O solute at the Σ13 (431)/[-111] symmetrical tilt grain boundary of bcc Mo, Γ = 1/1.01 atoms/nm² by RPBE (remark: only its sign in r2SCAN was checked against measurements) => change in Griffith work of interfacial separation per solute atom (Rice-Wang, negative if embrittling), solute kept at the site where cleavage finds it -1.98 eV
fluorosilicate glass (SiOF) with 7% F (modelled as Si36F8O68), one HCl molecule by r2SCAN+rVV10 (remark: not checked against measurements; the glass is a bond-switching model) => dissolution energy at the most favourable site (referenced to the free gas, negative for binding, 5-cell median) -0.42 eV, median solution energy over 5 cells with zero-point correction (most favourable site in each, relative to the free gas, negative if bound) -0.39 eV
baddeleyite-type HfO2, F interstitial defect (F(i)), overall spin moment 2 μB when the defect charge is +1, 1 μB when it is 0, metastable arrangement when it is +1 by HSE06 (remark: the same atoms are lower as another defect; the host itself traps this carrier about as well) => transition level ε(+/0) measured from the VBM 0.32 eV, transition level ε(+/0) measured down from the CBM 5.40 eV
amorphous In-Ga-Zn oxide (In:Ga:Zn = 5:1:3), O atom (bonded to 3 In and 1 Zn; 3.43 Å from the defect) at an O vacancy holding one H (charge +1; as H on metal; the missing O was bonded to 1 Ga and 2 Zn; nearest metals Ga at 1.9 Å, Zn at 2.0 Å, Zn at 2.3 Å, In at 3.0 Å and Ga at 3.4 Å) by HSE06 on r2SCAN geometries (remark: such values missed their lab check; a learned potential made the glass) => nuclear quadrupole coupling constant C_Q of ¹⁷O 2.60 MHz
gas-phase ion-pair formation e⁻ + iPrOH → CH3CHOH⁺ + CH3⁻ + e⁻, parent molecule: isopropanol by r2SCAN-D4//ωB97X-D3(BJ) (remark: not checked against measurements) => reaction threshold energy from thermochemistry at 0 K 10.21 eV
bare Cu(111), HfCl4 adsorbed on a full inhibitor layer of pyridine (bound by pyridine → C5H4N* + ½ H2; 4.7 per nm²), less one molecule per cell,, 1.48 nm² cell by transition-state theory on optB88-vdW//r2SCAN+rVV10 (remark: not checked against measurements; it binds more strongly between the inhibitors; rates may be too high at low temperature; with estimated vibrations) => Ea(molecular desorption, 250 °C) in the Arrhenius rate law 0.72 eV, decadic logarithm of the molecular desorption rate constant in s⁻¹ at 150 °C 7.3, decadic logarithm of the molecular desorption rate constant in s⁻¹ at 250 °C 9.0, decadic logarithm of the molecular desorption rate constant in s⁻¹ at 350 °C 10.1
dissociation of adsorbed Mo(NH2)F6 into adsorbed Mo(NH)F6 and H on Mo/N-terminated β-Mo2N(001) by RPBE//rev-vdW-DF2 => forward activation barrier from the adsorbed reactant 1.33 eV
bixbyite In2O3, Pt interstitial defect (Pt(i)) by r2SCAN (remark: the spin is unsure; a lower state may be missing) => unpaired electron number in the q = +4 state 0.0, unpaired electron number in the q = +3 state 1, unpaired electron number in the q = +2 state 0.0, m_loc(Pt), q = +3, PAW-sphere projection 0.52 μB